DFT results

crystal  symmetry  theory  electron effective mass [electron masses]
As1 S1 Y1 Zn1  R-3m, #166  r2SCAN  0.16
Rb2CaHfTe4  P2/m  r2SCAN+rVV10  0.49
C4H5N9Zn  P21/c, #14  r2SCAN+rVV10  6.60
Ag3 Se4 Ti1 Tl1  P-43m, #215  r2SCAN+rVV10  1.30
Bi2 O7 Te2  C2/m, #12  r2SCAN  0.75
BaNd2BeO5  P21/c  r2SCAN  1.30
Fr6 O6 Po1  R-3, #148  r2SCAN+rVV10  0.36
Fr2HfTe3O12  R-3m  r2SCAN  0.41
C6H2N10O10  P21/c, #14  r2SCAN+rVV10  13.00
F6 Mn1 Sn2  P-3m1, #164  r2SCAN+U+rVV10  0.65
Pa2TeO8  C2/m  r2SCAN  1.30
Br4 Cl2 In2 Np1  C2/m, #12  r2SCAN+rVV10  8.20
Nd2MgIrO6  P21/c  r2SCAN  8.80
Br6 Li1 Rb2 Sc1  Fm-3m, #225  r2SCAN+rVV10  3.00
Hg2Br3F  C2/m  r2SCAN+rVV10  0.42
Cl1 Mo1 O4 Sm1  C2/m, #12  r2SCAN  1.50
Cd2O(OH)2  P-3m1  r2SCAN+rVV10  0.27
Rb1 S5 Sr2 U1  Immm, #71  r2SCAN+rVV10  4.60
In1 Na1 O2  R-3m, #166  r2SCAN  0.31
Cl6 Na3 Rh1  P-31c, #163  r2SCAN  5.00
Cd2 Hg2 Se5 Zn1  I-4m2, #119  r2SCAN+rVV10  0.05
K4 La3 Pr1 S8  R-3m, #166  r2SCAN+rVV10  0.74
Ba1 O14 P4 Sc2  P-1, #2  r2SCAN  10.00
Pb1 Se3  P21/m, #11  r2SCAN+rVV10  0.28
Cl2 Cs3 F5 Mn2  I4/mmm, #139  r2SCAN+U  0.48
Ca2MnSnCl8  P2/m  r2SCAN+U+rVV10  1.40
Br1 Hg2 I1  I4mm, #107  r2SCAN+rVV10  0.27
LiMn2P3O10  P21/m  r2SCAN+U  0.52
As1 Ba1 O6 V1  P312, #149  r2SCAN  1.30
C11H14N4O5  P-1, #2  r2SCAN+rVV10  8.10
F6 Ni1 Si1  R-3, #148  r2SCAN+U  10.00
Ge1 Li2 O2 S2 Yb1  C2, #5  r2SCAN  0.44